Calculated properties

When AlZn$_3$Pd$_4$La$_2$ in No. 115 is calculated with r2SCAN, the closest Pd–Zn contact distance is 2.53 angstrom, the closest Pd–Al contact distance is 2.54 angstrom and the closest La–Zn contact distance is 3.28 angstrom.